Calculated properties

PBE+D4 gives a sheet of LaTe3 (Cmcm) (2 layers) (remark: doubtful) a density of states within about 0.2 eV of the Fermi level of 0.249 states/eV per atom.